Calculations on Ca3Ag4Al4 (I-43m) with DFT-r2SCAN yield an interband ε2 (3 eV) of 7.9 and an interband ε2 (5 eV) of 3.9.
With DFT-r2SCAN, we obtain for intermetallic VNi$_4$Pt$_3$ (I4/mmm) a log moment slope with log volume of 8.96 and a hydrostatic bulk modulus of 224 GPa.
Experiment gives Fe2TiO4 (Fd-3m) a formation enthalpy of -1515 kJ/mol (298 K). Calculations on the iron titanium oxide Fe$_2$TiO$_4$ (P2$_1$) with r²SCAN+U yield an energy of formation of -2.2 eV per atom.
With r²SCAN+rVV10, we obtain for AcAsS$_3$ (Pna2$_1$) a mean Bader charge (Ac) of 2.13 e, a mean Bader charge (As) of 0.87 e and a mean Bader charge (S) of -1.00 e.
With DFT-r2SCAN, we obtain for intermetallic Mg$_3$Cu$_4$ (I4/mmm) a volume of 15 Å³ per atom.
With DFT-r2SCAN, we obtain for intermetallic La$_2$AgAl$_3$ (Fmmm) a colour CIELAB (L*) of 77, a colour CIELAB (a*) of -2, a colour CIELAB (b*) of 2 and a colour CIELAB (C*) of 2.
Calculations on Sr2Ni4InSn3 (P-4m2) with DFT-r2SCAN yield a volume of 21 Å³ per atom.
Calculations on intermetallic HfFeIr$_4$Zn$_2$ (P4/mmm) with DFT-r2SCAN yield a volume of 14 Å³ per atom.
Calculations on C$_8$H$_5$F$_2$N$_3$S (P2$_1$/c) with r²SCAN+rVV10 yield a mean Bader charge (C) of 0.33 e, a mean Bader charge (H) of 0.25 e, a mean Bader charge (N) of -0.94 e, a mean Bader charge (S) of 0.28 e and a mean Bader charge (F) of -0.69 e.
Calculations on CsMnCr(CN)6 (F-43m) with DFT-r2SCAN yield a magnetisation of 0.074 T.
With r²SCAN+rVV10, we obtain for the rubidium terbium holmium selenide Rb$_3$TbHo$_2$Se$_6$ (C2/m) a volume of 30 Å³ per atom.
Calculations on intermetallic Sc$_3$Cu$_4$Zn$_2$ (C2/m) with DFT-r2SCAN yield an energy of formation of -0.2 eV per atom.
Calculations on C$_{10}$H$_8$ClCuN$_2$S (P$\bar{1}$) with r²SCAN+rVV10 yield a bulk over shear modulus of 2.32, a longitudinal sound speed of 3.55 km/s, a transverse sound speed of 1.86 km/s, a mean sound speed of 2.08 km/s, a Debye temperature of 279 K and a minimum lattice thermal conductivity of 0.82 W/(m K).
With DFT-r2SCAN, we obtain for Ag$_6$Te$_2$Se (C2/m) an electrons per atom (filled shells, Se 4p) of 4.9 and a band centre from the Fermi level (filled shells, Se 4p) of -3.43 eV.
Calculations on PmBr2Cl (Cmcm) with r²SCAN+rVV10 yield an electron mass (along b) of 1.2 m_e, an electron mass (along a) of 1.2 m_e and an electron mass (along c) of 1.5 m_e.
Calculations on the titanium iron phosphide TiFeP (P2$_1$/m) with DFT-r2SCAN yield a net moment of 0.2 μB per atom.